1. Au5CoSn2 (Pmm2), at 2.5 GPa: PBE magnetic moment per atom 0.2 μ_B/atom
2. Cr2HfN3 (I4/mmm, #139), on the lattice of HfTi2N3: r2SCAN magnetic moment per atom 1.0 μ_B/atom
3. Ni4Pd4PtFe3 (Pmm2, #25), +2.25% shear strain between [100] and [010]: AM05 magnetic moment per atom 1.1 μ_B/atom
4. PdCoFe2 (P4/mmm, #123): LDA magnetic moment per atom 1.7 μ_B/atom
5. Ga2Pd4Gd4Si (C2/c, #15): PBE+U magnetic moment per atom 2.7 μ_B/atom
6. FePdAgIn (F-43m), at 2 GPa: PBEsol magnetic moment per atom 0.8 μ_B/atom
7. Mg2Fe9ZnO16 (C222): PBE+U magnetic moment per atom 0.1 μ_B/atom
8. NbFeBa2O6 (Amm2, #38), spins alternating (001) planes: HSE06 magnetic moment per atom 0.0 μ_B/atom
9. NiHf5Sb3 (P63/mcm, #193): PBE magnetic moment per atom 0.0 μ_B/atom
10. LiCrO2 (C2/m): rev-vdW-DF2 magnetic moment per atom 0.0 μ_B/atom
11. V2LaBaO6 (P4/mmm, #123): r2SCAN magnetic moment per atom 0.0 μ_B/atom
12. 2H-BaMnO3 (P63/mmc): PBEsol (remark: not the ground state) magnetic moment per atom 0.6 μ_B/atom
13. ordered CrSe0.5Te0.5 (P-6m2, #187): PBE magnetic moment per atom 2.0 μ_B/atom
14. half-Heusler ErNiSb (F-43m), -0.75% biaxial strain in the (001) plane: PBEsol magnetic moment per atom 0.9 μ_B/atom
15. GdCu3P3 (P63/mmc): PBE+U magnetic moment per atom 0.0 μ_B/atom
16. Au3Co3Fe2 (Pmmm, #47), at 4 GPa: PW91 magnetic moment per atom 1.4 μ_B/atom
17. NbRuO4 (Cmmm, #65), +2.4% biaxial strain in the (001) plane, other dimensions held: PBE magnetic moment per atom 0.2 μ_B/atom
18. Al3CoRh4 (P3m1, #156): PBE magnetic moment per atom 0.1 μ_B/atom
19. cubic ZrMnF6: PBEsol magnetic moment per atom 0.6 μ_B/atom
20. VTiP2 (Imm2, #44), +1.6% biaxial strain in the (010) plane: PBE magnetic moment per atom 0.1 μ_B/atom
21. Ir2MnSr7O12 (R32, #155): r2SCAN magnetic moment per atom 0.3 μ_B/atom
22. ZnMnS2 (Cm, #8), +2% biaxial strain in the (010) plane: HSE06 magnetic moment per atom 0.0 μ_B/atom
23. CoCuNa4F8 (I4/mcm, #140): PBE+U magnetic moment per atom 0.0 μ_B/atom
24. MoK3I6 (Fm-3m, #225): r2SCAN magnetic moment per atom 0.3 μ_B/atom
25. MnSe (R-3m, #166), +1% biaxial strain in the (11-20) plane: HSEsol magnetic moment per atom 0.0 μ_B/atom
26. AgAuNi2F7 (Imma, #74): r2SCAN magnetic moment per atom 0.0 μ_B/atom
27. CrNbWN3 (Imm2, #44): optB88-vdW magnetic moment per atom 0.5 μ_B/atom
28. Cs2MnF6 (Fm-3m): r2SCAN magnetic moment per atom 0.3 μ_B/atom
29. Zn3Ni4Mn6 (I-43m, #217): PBE magnetic moment per atom 1.8 μ_B/atom
30. HoAgSe2 (I41/amd): r2SCAN magnetic moment per atom 1.0 μ_B/atom
31. Cs2Fe2Cl3I3 (Cm): PBE magnetic moment per atom 0.8 μ_B/atom
32. LiFeS2O8 (C2/m), at 2 GPa: PBEsol0 magnetic moment per atom 0.4 μ_B/atom